DFT results

Compound & System & Theory & Remark & Result \\
\hline
the aqueous equilibrium [Al(H2O)6]³⁺ + C6H4O2²⁻ ⇌ [Al(C6H4O2)(H2O)4]⁺ + 2 H2O & ligand, in any protonation state: catecholate & r2SCAN-D4/SMD//B3LYP-D4 with no outer waters & the same calculation in ωB97M-V/SMD missed its lab check; the method's mean absolute error on like measurements is 8.8 log units & base-10 logarithm of the binding constant K at 25 °C 40.0 \\
the aqueous equilibrium [Pt(H2O)4]²⁺ + CH2N5⁻ ⇌ [Pt(CH3N5)(OH)(H2O)2]⁺ + H2O & ligand, in any protonation state: 5-aminotetrazolate & r2SCAN-D4/SMD//B3LYP-D4 with 12 explicit outer waters & the same calculation in ωB97M-V/SMD missed its lab check; the method's mean absolute error on like measurements is 1.9 log units & base-10 logarithm of the binding constant K at 25 °C 13.7 \\
ligand exchange [Au(CH$_4$N$_2$S)(H$_2$O)]⁺ + CH$_4$N$_2$S → [Au(CH$_4$N$_2$S)$_2$]⁺ + H$_2$O in water & ligand, in any protonation state: thiourea & LC-ωPBE-D3(BJ)/SMD//B3LYP-D4 with no outer waters & the same calculation in ωB97M-V/SMD missed its lab check; the method's mean absolute error on like measurements is 8.8 log units & base-10 logarithm of the binding constant K at 25 °C 14.5 \\
aqueous ligand exchange [Sc(H$_2$O)$_7$]³⁺ + HPO$_4$²⁻ → [Sc(HPO$_4$)(H$_2$O)$_5$]⁺ + 2 H$_2$O & ligand, in any protonation state: phosphate & ωB97M-V/C-PCM//B3LYP-D4 with no outer waters & the same calculation in ωB97M-V/SMD missed its lab check & base-10 logarithm of the binding constant K at 25 °C 37.6 \\
aqueous ligand exchange [Cr(H$_2$O)$_6$]³⁺ + C$_6$H$_4$O$_2$²⁻ → [Cr(C$_6$H$_4$O$_2$)(H$_2$O)$_4$]⁺ + 2 H$_2$O & ligand, in any protonation state: catecholate & r2SCAN-D4/SMD//B3LYP-D4 with 12 explicit outer waters & the same calculation in ωB97M-V/SMD missed its lab check; the method's mean absolute error on like measurements is 1.9 log units & base-10 logarithm of the binding constant K at 25 °C 20.8 \\
anation of aqueous [AuI(H$_2$O)] by I⁻ to give [AuI$_2$]⁻ and H$_2$O & - & PBE0-D3(BJ)/SMD//B3LYP-D4 with 12 explicit outer waters & the same calculation in ωB97M-V/SMD missed its lab check; the method's mean absolute error on like measurements is 2.2 log units & base-10 logarithm of the binding constant K at 25 °C 11.0 \\
ligand substitution [Pb(H$_2$O)$_6$]²⁺ + C$_3$H$_4$N$_2$ ⇄ [Pb(C$_3$H$_4$N$_2$)(H$_2$O)$_4$]²⁺ + 2 H$_2$O in aqueous medium & ligand, in any protonation state: pyrazole & DLPNO-CCSD(T)/CBS//B3LYP-D4 plus ωB97M-V/SMD solvation with no outer waters & the same calculation in ωB97M-V/SMD missed its lab check; the method's mean absolute error on like measurements is 9.5 log units & base-10 logarithm of the binding constant K at 25 °C 0.7 \\
the aqueous equilibrium [Zn(H2O)6]²⁺ + C3H3NS ⇌ [Zn(C3H3NS)(H2O)5]²⁺ + H2O & ligand, in any protonation state: thiazole & ωB97M-V/SMD//B3LYP-D4 with 12 explicit outer waters & this method missed its lab check; the method's mean absolute error on like measurements is 1.8 log units & base-10 logarithm of the binding constant K at 25 °C 4.0; standard Gibbs free energy change for the reaction at 25 °C -22.8 kJ mol⁻¹ \\